With DFT-HSE06, we obtain for orthorhombic BaNb₂O₆ [C222₁, #20] a ΔE_f of -2.95 eV atom⁻¹.

Calculations on Zr₃O₂ (zirconium oxide) [R-3c, #167] with DFT-r2SCAN yield a ΔE_f of -2.29 eV atom⁻¹.

Calculations on cherepanovite (RhAs) with DFT (LDA) yield a ΔE_f of -0.51 eV atom⁻¹.

Calculations on LaNbGe₃ (lanthanum niobium germanide) [P6₃/mmc, #194] with r2SCAN+rVV10 yield a ΔE_f of -0.70 eV atom⁻¹.